DFT results

r2SCAN gives PtInSi2 [P21/c] a net magnetic moment μ of 0.00 μB per atom.
r2SCAN gives rhombohedral iridium tungsten oxide (IrWO6) [R-3, rhombohedral] a net magnetic moment μ of 0.00 μB per atom.
r²SCAN+U gives trigonal iron scandium aluminum oxide (FeSc2AlO6) [P31m, trigonal] a net magnetic moment μ of 0.00 μB per atom.
r²SCAN+rVV10 gives monoclinic iron gold arsenide (Fe2AuAs) [P21/m, monoclinic] (remark: the magnetic order is undecided) a net magnetic moment μ of 1.38 μB per atom.
r²SCAN+U gives orthorhombic thulium copper oxide (TmCuO3) [Pnma, orthorhombic] (remark: 4f moments left out) a net magnetic moment μ of 0.00 μB per atom.
r²SCAN+U gives rhombohedral LuCo(BO3)2 [R-3, rhombohedral] a net magnetic moment μ of 0.00 μB per atom.
r²SCAN+U gives triclinic CaTiP2O6 [P1, triclinic] a net magnetic moment μ of 0.00 μB per atom.
r²SCAN+rVV10 gives orthorhombic cobalt gallium selenide (CoGaSe3) [Cmc21, orthorhombic] a net magnetic moment μ of 0.00 μB per atom.
r²SCAN+U predicts that monoclinic iron oxide (Fe5O8) [C2/m, monoclinic] has a net magnetic moment μ of 0.31 μB per atom.
r2SCAN predicts that orthorhombic lanthanum manganese nitride (La2MnN4) [Pnma, orthorhombic] has a net magnetic moment μ of 0.14 μB per atom.
r²SCAN+U predicts that triclinic cobalt indium aluminum oxide (Co2InAlO6) [P-1, triclinic] has a net magnetic moment μ of 0.00 μB per atom.
r2SCAN gives tetragonal MoCo3Ni3 intermetallic [P4mm, tetragonal] (remark: the magnetic order is undecided) a net magnetic moment μ of 0.80 μB per atom.